Formula	Space group	System	Method	Remark	Result
MnPt2Zn8	Immm, orthorhombic	(010) facet, 10.5 Å thick film	GGA-PBEsol	not the ground state	magnetization M 0.3 μB/atom
PtSe4Y5	Fmmm, orthorhombic	S at the Se position (S_Se) (site 1 of 2), on 1 of 12 sublattice sites	PET-OMAD-S (machine-learned potential)	-	substitutional energy -0.5 eV